Simulation summary

With r2SCAN + T-matrix and Boltzmann transport, we obtain for erbium substituting for zinc in OZn ([defect] = 1×10²⁰ cm⁻³, q = +1, ignoring scattering from mobile carriers) (remark: this method missed its lab check on dopants that give free carriers; the defect's scattering is probably a little low) a mean defect scattering rate of 1.5 THz phonons of 93 ns⁻¹, a mean defect scattering rate of 2 THz phonons of 77 ns⁻¹, a mean defect scattering rate of 3 THz phonons of 45 ns⁻¹ and a mean defect scattering rate of 4 THz phonons of 29 ns⁻¹.
With r2SCAN + T-matrix and Boltzmann transport, we obtain for aluminum substituting for carbon in 3C-CSi (F-43m, #216) (1 × 10^20 defects per cm^3, each with charge +1 and 2 unpaired electrons, no phonon scattering by free carriers) (remark: this method missed its lab check on dopants that give free carriers; the defect's scattering is probably a little low; leaves out scattering by the defect's spin or reorientation; rough, as its electronic state depends on the k-points) a mean defect scattering rate of 2 THz phonons of 0.95 ns⁻¹, a mean defect scattering rate of 3 THz phonons of 6.7 ns⁻¹, a mean defect scattering rate of 4 THz phonons of 46 ns⁻¹, a mean defect scattering rate of 6 THz phonons of 390 ns⁻¹, a mean defect scattering rate of 8 THz phonons of 230 ns⁻¹ and a mean defect scattering rate of 12 THz phonons of 140 ns⁻¹.
Calculations on a vacancy on O's site in rhombohedral GaInO4Zn (R3m, #160) (ordered structure, O site coordinated by 1 Ga and 3 In, +2 charge state, electron-phonon scattering neglected, defect concentration 1×10²⁰ cm⁻³) with HSE06 (partly with r2SCAN force constants) + T-matrix and Boltzmann transport (remark: the same calculation in r2SCAN missed its lab check on dopants that give free carriers; the defect's scattering is probably a little low; the real, disordered material conducts heat much less well; a lower structure may have been missed; this charge state may not be the stable one) yield a mean defect scattering rate of 0.5 THz phonons of 0.021 ns⁻¹, a mean defect scattering rate of 1 THz phonons of 0.36 ns⁻¹, a mean defect scattering rate of 1.5 THz phonons of 1.9 ns⁻¹, a mean defect scattering rate of 2 THz phonons of 8.3 ns⁻¹, a mean defect scattering rate of 3 THz phonons of 62 ns⁻¹ and a mean defect scattering rate of 4 THz phonons of 78 ns⁻¹.
Calculations on silicon substituting for gallium in monoclinic Ga2O3 (1 × 10²⁰ defects per cm³ on tetrahedral gallium sites, each of charge +1, excluding scattering by free electrons and holes) with PBEsol (partly with r2SCAN force constants) + T-matrix and Boltzmann transport (remark: the same calculation in r2SCAN missed its lab check on dopants that give free carriers; the defect's scattering is probably a little low) yield a mean defect scattering rate of 1.5 THz phonons of 1.2 ns⁻¹, a mean defect scattering rate of 2 THz phonons of 8.4 ns⁻¹, a mean defect scattering rate of 3 THz phonons of 41 ns⁻¹, a mean defect scattering rate of 4 THz phonons of 57 ns⁻¹ and a mean defect scattering rate of 6 THz phonons of 76 ns⁻¹.
Calculations on substitutional arsenic in cubic diamond (C) ([defect] = 1×10²⁰ cm⁻³, q = +1, ignoring scattering from mobile carriers) with PBEsol (partly with r2SCAN force constants) + T-matrix and Boltzmann transport (remark: the same calculation in r2SCAN missed its lab check on dopants that give free carriers; from a small supercell, whose images affect the defect strongly) yield a mean defect scattering rate of 4 THz phonons of 1.9 ns⁻¹, a mean defect scattering rate of 6 THz phonons of 20 ns⁻¹, a mean defect scattering rate of 8 THz phonons of 330 ns⁻¹, a mean defect scattering rate of 12 THz phonons of 130 ns⁻¹, a mean defect scattering rate of 16 THz phonons of 90 ns⁻¹ and a mean defect scattering rate of 24 THz phonons of 84 ns⁻¹.
With PBEsol (partly with r2SCAN force constants) + T-matrix and Boltzmann transport, we obtain for interstitial Cu in zinc-blende GaAs (F-43m) (charge +1, no free-carrier scattering, 1e20 defects/cm³) (remark: the same calculation in r2SCAN missed its lab check on dopants that give free carriers; the defect's scattering is probably a little low; rough, as an atom is too loosely held to be harmonic; rough, as it relaxed to another structure than r2SCAN's; that move may be an artifact of one k-point) a mean defect scattering rate of 0.5 THz phonons of 0.12 ns⁻¹, a mean defect scattering rate of 1 THz phonons of 30 ns⁻¹, a mean defect scattering rate of 1.5 THz phonons of 35 ns⁻¹, a mean defect scattering rate of 2 THz phonons of 65 ns⁻¹, a mean defect scattering rate of 3 THz phonons of 73 ns⁻¹ and a mean defect scattering rate of 4 THz phonons of 12 ns⁻¹.
Calculations on lithium substituting for gallium in GaN ([defect] = 1×10²⁰ cm⁻³, q = -2, ignoring scattering from mobile carriers) with HSE06 (partly with r2SCAN force constants) + T-matrix and Boltzmann transport (remark: the same calculation in r2SCAN missed its lab check on dopants that give free carriers; the defect's scattering is probably a little low) yield a mean defect scattering rate of 1 THz phonons of 0.086 ns⁻¹, a mean defect scattering rate of 1.5 THz phonons of 0.42 ns⁻¹, a mean defect scattering rate of 2 THz phonons of 1.3 ns⁻¹, a mean defect scattering rate of 3 THz phonons of 6.4 ns⁻¹, a mean defect scattering rate of 4 THz phonons of 25 ns⁻¹ and a mean defect scattering rate of 6 THz phonons of 65 ns⁻¹.
With r2SCAN + T-matrix and Boltzmann transport, we obtain for Au on Al's site in wurtzite AlN (P63mc) (charge -2, no free-carrier scattering, 1e20 defects/cm³) (remark: this method missed its lab check on dopants that give free carriers; the defect's scattering is probably a little low; rough, as an atom is too loosely held to be harmonic) a mean defect scattering rate of 2 THz phonons of 310 ns⁻¹, a mean defect scattering rate of 3 THz phonons of 17 ns⁻¹, a mean defect scattering rate of 4 THz phonons of 20 ns⁻¹, a mean defect scattering rate of 6 THz phonons of 81 ns⁻¹, a mean defect scattering rate of 8 THz phonons of 160 ns⁻¹ and a mean defect scattering rate of 12 THz phonons of 160 ns⁻¹.